When a sheet of Bi6Te6Se2S is calculated with HSE06 (remark: doubtful: it includes the strain energy of another functional's geometry), the energy of mixing from Bi2Te2Se and Bi2Te2S as such sheets is 2.376 meV/atom.